Calculated properties

DD-PBE0 on HSE06 geometries predicts that an Ag-on-Al substitution (Ag_Al) in alpha-alumina (charge 0, spin 1, about C3 symmetry, nucleus: Al with 6 O at 1.85 to 1.97 Å, 2.84 Å from the atom with the most spin, mean of 3 alike) (remark: the isotropic part lacks core polarization) has an isotropic ²⁷Al HFCC of -4.56 MHz and a ²⁷Al anisotropic hyperfine constant b (A∥ = a + 2b) of 0.47 MHz. RPBE on r2SCAN geometries predicts that Mg diffusion by exchange with a vacancy in titanium monosilicide (TiSi) (space group Pnma, orthorhombic) (Si-site substitution plus Si vacancy, b < c < a cell convention) (remark: not checked against measurements) has a solute–vacancy binding energy (positive = attractive) of 0.06 eV. RPBE//rev-vdW-DF2 gives the reaction Mo((CH3)3CN)2(N(CH3)2)2* + H* → Mo((CH3)3CN)2(N(CH3)2)* + HN(CH3)2* on Si-terminated tetragonal MoSi2(112) precovered with 4.8 H per nm² (cell cross-section 1.65 nm^2) (remark: the surface itself rearranges) an activation barrier with respect to the separately adsorbed reactants of 0.94 eV. ωB97M-V//ωB97X-D3(BJ) predicts that the reactant complex (RC) for the ligand-exchange reaction SiH₂I₂ + Al(CH₃)₂Cl → SiHClI₂ + AlH(CH₃)₂ in the gas phase (multiplicity = 1) (remark: not checked against measurements) has an enthalpy change from the free reactants at 298 K of -31.8 kJ/mol. PBEsol gives Ni at the coincidence interface of Ir(111) with β-Si3N4(0001) (one solute atom per 1.60 nm², matched at 25:3 surface cells, rotated by 30°, Si3N4 strained by 3.2% and 3.2%) (remark: not checked against measurements; an idealized interface, with no sites tried inside the Si3N4) a solute binding energy at the most stable site relative to a substitutional site in bulk Ir, negative if bound of -0.51 eV. HSE06 predicts that a Sr-on-Hf substitution (Sr_Hf) in ordered Hf₀.₅Zr₀.₅O₂ (space group Pc, monoclinic) (polar orthorhombic phase, Hf and Zr in alternate (001) planes, charge -1, spin 1/2, about C1 symmetry, nucleus: Sr with 8 O at 2.32 to 3.06 Å, part of the defect, 2.34 Å from the atom with the most spin) (remark: this charge is never the stable one; the isotropic part lacks core polarization) has a ⁸⁷Sr Fermi contact constant a of -18.9 MHz and a b(⁸⁷Sr) (hyperfine convention A∥ = a + 2b) of -6.83 MHz. PBEsol on r2SCAN geometries predicts that Rh diffusion by exchange with a vacancy in pentatitanium trisilicide (Ti₅Si₃) (space group P6₃/mcm, hexagonal) (substitutional on the Ti site, paired with V_Ti) (remark: not checked against measurements) has a solute–vacancy binding energy (positive = attractive) of 0.33 eV. HSE06 ΔSCF on r2SCAN+rVV10 geometries gives a Cl atom (in Cl2Hf; bonded to Hf, and to Hf of the surface; accepting an H bond from O) of the adsorbed product of the step O-H* + O-HfCl3* → (O)2HfCl2* + HCl (earlier: HfCl4 binds at O-H and loses Cl as HCl) on hydroxyl-covered monoclinic HfO₂(001) with a bridging OH density of 7.6 × 10¹⁴ cm⁻² (0.95 nm⁻² coverage) (remark: not checked against measurements; the product may have lower forms) an EB(Cl 2p3/2) − EB(Cl 2p3/2, Cl bonded to Hf in HfCl₄ gas) of -2.02 eV. B2GP-PLYP-D3(BJ)//ωB97X-D3(BJ) predicts that the gas-phase ion-pair formation e⁻ + MgCp(OSiMe3) → MgCp⁺ + OSiMe3⁻ + e⁻ (remark: not checked against measurements) has a 0 K thermochemical threshold energy of 8.70 eV. HSE06 gives Zn on Ga's site next to interstitial F in wurtzite GaN (space group P63mc) (in its lowest form at each charge) (remark: the pair may not be bound; not checked against measurements) a relaxation volume in charge state -2 with the Fermi level at the valence band maximum of 11.0 Å³, a charge-state -2 relaxation volume, Fermi level pinned to the conduction band edge of -1.2 Å³, a dΔE_f/dε for (001) in-plane biaxial strain (positive in tension), q = -2, εF = 0 at the VBM of -172 meV/%, a strain sensitivity of the defect formation energy under [100] uniaxial tensile stress, signed minimum over orientations (q = -2, Fermi level at VBM) of -66 meV/% and a max. dE_f/dε over orientations (uniaxial stress ∥ [100], tensile ε > 0, q = -2, EF = E_VBM) of -55 meV/%. DD-PBE0 on HSE06 geometries gives Au on Si's site next to Ge on Si's site in diamond cubic Si (space group Fd-3m) (charge +1, spin 1, about Cs symmetry, nucleus: Si with 4 Si at 2.35 to 2.36 Å, 5.95 Å from the atom with the most spin, mean of 2 alike) (remark: the ground state is unsure) a net spin within the atom's Voronoi cell of 0.034 electrons. harmonic transition-state theory on optB88-vdW//rev-vdW-DF2 predicts that the decomposition of SiH₃CH₃* to SiH₂CH₃* + H* over silicon-terminated TaSi₂(101̄2) with preadsorbed iodine (6.5 atoms/nm²) (cell cross-section 1.53 nm^2) (remark: the same calculation in rev-vdW-DF2 missed its lab check on clean surfaces' barriers; an adsorbed state may be short-lived; the surface itself rearranges; the barrier may be far too high, as the path may not begin at the reactant's lowest pose; the layer rearranges into a higher form than its reference, and a lower one may exist; the search may have missed a lower arrangement of the layer; the barrier may be far too high, as the top wasn't joined to the reactant; getting through the layer probably has a higher barrier; no saddle, as the path falls straight to the products) has a log10 of the reverse rate coefficient in s⁻¹ per surface site at 300 °C, for unit coverages of the reacting species of 6.9. optB88-vdW//rev-vdW-DF2 gives the reaction Hf(CH3)Cp2* → HfCp2* + CH3* on Si-terminated HfSi(210) (axes b < c < a) (remark: the same calculation in rev-vdW-DF2 missed its lab check) a reaction barrier measured from the adsorbed reactant of 0.93 eV. r2SCAN predicts that an O atom (bonded to 3 Ga; 3.24 Å from the defect) at interstitial H (charge -1; as a hydroxyl; nearest metals Ga at 2.4 Å, Ga at 2.5 Å, Ga at 2.5 Å, Ga at 2.7 Å and Ga at 2.9 Å) in a-Ga-Zn-O (cation ratio Ga:Zn = 5:1) (remark: not checked against measurements; a learned potential made the glass; metals trap two of the electrons; includes a lasting rearrangement of the glass; without the cell's charged background, about 0.2 eV higher per unit of positive charge; with the core hole its sign may differ) has an initial-state O 1s core-level shift (CLS) from the mean O binding energy in the defect-free film of 0.09 eV and an O 1s binding energy shift in the initial-state approximation, relative to the same atom without the defect of 0.23 eV. r2SCAN gives La on Ca's site next to a vacancy of Ca in CaF2 (space group Fm-3m) (charge -1, atom: F with 3 Ca at 2.24 to 2.25 Å, 2.6 Å from the defect) a QTAIM atomic charge of F in the ground state of -0.83 e and a Bader charge difference Δq of F (defective minus pristine crystal) of 0.02 e. r2SCAN gives an O atom (bonded to 3 In; 2.96 Å from the defect) at interstitial H (charge -1; as H on metal; nearest metals In at 1.8 Å, In at 1.9 Å, Zn at 2.8 Å, Ga at 2.9 Å and Zn at 3.2 Å) in a-In–Ga–Zn–O with cation ratio In:Ga:Zn = 5:1:3 (remark: such values missed their lab check; a learned potential made the glass; usually not the lowest form at this charge; the sign means little, as η is near 1) a ¹⁷O quadrupole coupling C_Q (eQV_zz/h) of 5.05 MHz and an asymmetry ηQ of the quadrupole coupling tensor of 0.90.